Calculated properties

[transition-state theory on rev-vdW-DF2//r2SCAN+rVV10] clean W(110) surface, reaction [C5H14NSi]* + Ru(EtCp)2 → EtCp* + [C5H14NSi]Ru(EtCp)* (Ru(EtCp)2 = bis(ethylcyclopentadienyl)ruthenium) at a full inhibitor layer of (dimethylamino)trimethylsilane (bound by SiMe3(NMe2) → SiC5H14N* + ½ H2; 2.0 per nm²), supercell area 1.48 nm², p_gas = 10 Pa (remark: not checked against measurements; from a constrained structure, not a true saddle; the final products' energy is unknown; with estimated vibrations): log10(net TOF / s⁻¹) at 150 °C, without competing reactions = -55.9, log10(net TOF / s⁻¹) at 250 °C, without competing reactions = -45.6, log10(net TOF / s⁻¹) at 350 °C, without competing reactions = -38.5
[transition-state theory on r2SCAN+rVV10] non-crystalline SiO₂ with 4.1 surface OH groups per square nanometer, reaction O-H* + AlCl3 → O-AlCl2* + HCl at a full inhibitor layer of (dimethylamino)trimethylsilane (bound by SiMe3(NMe2) + H* → SiC3H9* + C2H7N; 2.8 per nm²), less one molecule per cell,, supercell area 1.45 nm², p_gas = 10 Pa (remark: not checked against measurements; one patch of a glass that a learned potential made; the slab has a lower form; with estimated vibrations): log10(net TOF / s⁻¹) at 150 °C, without competing reactions = 4.3, log10(net TOF / s⁻¹) at 250 °C, without competing reactions = 4.3, log10(net TOF / s⁻¹) at 350 °C, without competing reactions = 4.3
[transition-state theory on rev-vdW-DF2//r2SCAN+rVV10] clean Ru(0001) surface, reaction benzotriazole → C6H4N3* + H* (by N-H scission), supercell area 1.01 nm², p_gas = 10 Pa (remark: this method missed its lab check on sticking probabilities; with estimated vibrations): log10(net TOF / s⁻¹) at 150 °C, without competing reactions = 4.4, log10(net TOF / s⁻¹) at 250 °C, without competing reactions = 4.3, log10(net TOF / s⁻¹) at 350 °C, without competing reactions = 4.3, log10(net TOF / s⁻¹) at 450 °C, without competing reactions = 4.3
[transition-state theory on HSE06-D3(BJ)//r2SCAN+rVV10] NH₂/NH-terminated amorphous Si₃N₄ (4.3 NH₂/nm², 4.3 NH/nm²), reaction iPrOH → OiPr* + H* (by O-H scission, opening one of the surface's Si-N bonds; iPrOH = isopropanol), supercell area 1.16 nm², p_gas = 10 Pa (remark: r2SCAN+rVV10 missed its lab check on sticking probabilities; its edge-sharing tetrahedra may be unusually reactive; one patch of a glass that a learned potential made; the product can fall back, so it assumes a further step that takes 1 s; the slab has a lower form): log10(net TOF / s⁻¹) at 150 °C, without competing reactions = -7.2, log10(net TOF / s⁻¹) at 250 °C, without competing reactions = -6.0, log10(net TOF / s⁻¹) at 350 °C, without competing reactions = -5.7, log10(net TOF / s⁻¹) at 450 °C, without competing reactions = -6.6